[DFT-PBEsol] Ba₂Cr₂Cu₂S₅Te (Pm, monoclinic): formation energy from the elements = -1.0 eV/atom
[DFT-r2SCAN] Mo₂Pd₆Pt (C2/m, monoclinic): formation energy from the elements = -0.1 eV/atom
[r²SCAN+D3(BJ)] YAlGeO5 (Pbam): formation energy from the elements = -3.1 eV/atom
[MACE-MPA-0 (machine-learned potential)] Ru₂Si₂Zr (I4/mmm, tetragonal): formation energy from the elements = -0.8 eV/atom
[DFT-r2SCAN] Cl₅Cs₂MoO (I4mm, tetragonal): formation energy from the elements = -1.9 eV/atom
[GAM] Hf5Ru4Ni (P4/mmm) (remark: doubtful: it includes the strain energy of another functional's geometry): formation energy from the elements = -0.7 eV/atom
[SevenNet-0 (machine-learned potential)] NiRuY₂ (P4/mmm, tetragonal): formation energy from the elements = -0.4 eV/atom
[DFT-r2SCAN] CdS₃Zn₂ (R3m, rhombohedral): formation energy from the elements = -0.9 eV/atom